Computed values

formula & space group & system & method & remark & result \\
\hline
N dangling bond bonded to three Ga in the HfO2/GaN(0001) interfacial region & - & 1.1 Å into the GaN from interface 2, the N face, (000-1), of GaN against HfO2, total charge 0, reaction: N• + H2 → N-H + H & r²SCAN & one path at one site in one model; the released atom ends up bonded, not free; not checked against measurements & TS energy referenced to the separated reactants, neutral dangling bond and gas-phase H2 0.71 eV; energy of the final state with respect to the neutral dangling bond plus free H2 -0.25 eV; reaction energy ΔE_r with non-interacting reactants and non-interacting products 0.13 eV \\
zincite (zinc(II) oxide) & - & F interstitial (F_i), charge state -1, free-carrier scattering neglected, defect concentration 1 × 10²⁰ cm⁻³, directionally averaged & HSE06 (partly with r²SCAN force constants) + T-matrix and Boltzmann transport & the same calculation in r2SCAN missed its lab check on dopants that give free carriers; the defect's scattering is probably a little low & lattice contribution to thermal conductivity at 300 K including boundary scattering with L_b = 20 nm 9.55 W/m-K; lattice contribution to thermal conductivity at 300 K including boundary scattering with L_b = 100 nm 18.1 W/m-K; lattice contribution to thermal conductivity at 300 K including boundary scattering with L_b = 1000 nm 30.2 W/m-K \\
cubic dysprosium(III) oxide & - & C interstitial (C_i) & r²SCAN & the spin is unsure; a lower state may be missing & number of unpaired electrons (q = -2) 0.0 \\
Σ3 (110) twist grain boundary in rock-salt TiC & - & - & PBEsol & not checked against measurements & separation energy 4.29 J/m² \\
silicon & Fd-3m, cubic & shear plane (110), shear direction [001], remaining stresses zero & r²SCAN & - & separation of the neighboring silicon atoms pulled apart most when sheared to 17.5% strain 2.473 Å; separation of the neighboring silicon atoms pulled apart most when sheared to 21% strain 2.497 Å; separation of the neighboring silicon atoms pulled apart most when sheared to 24.5% strain 2.518 Å; separation of the neighboring silicon atoms pulled apart most when sheared to 28% strain 2.548 Å; separation of the neighboring silicon atoms pulled apart most when sheared to 31.5% strain 2.583 Å; separation of the neighboring silicon atoms pulled apart most when sheared to 33.2% strain 2.601 Å \\
the reaction Al(acac)I2* → Al(acac)I* + I* on Al/Ni-terminated NiAl(110) & - & acac: acetylacetonate & r²SCAN+rVV10//rev-vdW-DF2 & this method puts whole depositions too far uphill & reaction energy relative to isolated adsorbed species, without coadsorbate interactions -0.91 eV \\
free-standing α-Al2O3(10-10) thin film (corundum, R-3c, 12 cation layers) & - & clean slab, indexed to a 4.8 × 4.8 × 13.0 Å bulk cell & r²SCAN+rVV10 & not checked against measurements & surface stress f along the 4.75 Å cell axis (f > 0 for tension) 2.94 N/m; surface stress in the in-plane direction orthogonal to the 4.75 Å edge of the surface cell (positive values tensile) 4.77 N/m; absolute shear surface stress along the 4.75 Å lattice vector 0.00 N/m \\
wurtzite aluminum nitride & - & Gd on the Al site (GdAl), charge state 0, defect concentration 1×10²⁰ cm⁻³, orientational average & r²SCAN + T-matrix and Boltzmann transport & this method missed its lab check & drop in κ_lat at T = 300 K 67 %; defect contribution to the thermal resistivity at 300 K 5.9 m K/kW \\
β-Ga2O3 & C2/m & N on O's site next to a vacancy of O, in its lowest form at each charge & HSE06 & not checked against measurements & formation enthalpy change ΔH_f of the defect (q = +1, E_F = E_VBM) at -1.5% hydrostatic volumetric strain 120 meV; formation enthalpy change ΔH_f of the defect (q = +1, E_F = E_VBM) at +1.5% hydrostatic volumetric strain -128 meV; change in defect formation energy at -2% biaxial strain in the (001) plane for charge state +1, with the Fermi level at the VBM 99 meV; change in defect formation energy at +2% biaxial strain in the (001) plane for charge state +1, with the Fermi level at the VBM -82 meV; formation energy relative to the unstrained crystal at -1% strain under [100] uniaxial stress, charge +1, Fermi energy at the valence band edge 2 meV; formation energy relative to the unstrained crystal at +1% strain under [100] uniaxial stress, charge +1, Fermi energy at the valence band edge -4 meV \\
gas-phase reaction MoEtCl5 → MoCl5 + Et & - & - & a collision-limit estimate on ωB97M-V//PBE0-D3(BJ) & not checked against measurements; unsure, as CCSD(T) disagrees; at the collision or kT/h limit & log10 of the upper limit to the high-pressure-limit rate constant (s⁻¹) at 200 °C 13.0 \\
F⁻-induced Si–N bond scission in SiF3-NHSiH3 (a cluster representing silicon nitride) in water & - & 1 further explicit water, etchant at 1 mol/L, associative path & ωB97M-V/SMD//B3LYP-D4 & this method missed its lab check; with so few waters the separated reactants lie too high, so the etchant seems too reactive & electronic energy ΔE of the prereaction complex referenced to the free reactants -36.4 kJ mol⁻¹; electronic energy change from the separated reactants to the first transition state (forming the Si-F bond) -33.1 kJ mol⁻¹; E_el(INT1, adduct) − E_el(separated reactants) -124.5 kJ mol⁻¹; electronic energy of the second transition state relative to the separated reactants (Si-O forms and H transfer) -58.4 kJ/mol; ΔE_el(separated reactants → adduct IM2) -152.0 kJ mol⁻¹; electronic energy of TS3 (Si-N bond cleavage) relative to the separated reactants -121.8 kJ mol⁻¹ \\
a-SiO2 slab with 4.1 surface OH per nm² & - & reaction BuNH2 → C4H10N* + H* (by N-H scission, opening one of the surface's Si-O bonds; BuNH2 = butylamine), 1.45 nm² of surface per supercell & rev-vdW-DF2//r²SCAN+rVV10 & not checked against measurements; one patch of a glass that a learned potential made; the slab has a lower form & energy change of reaction from isolated reactants to adsorbed products -0.41 eV \\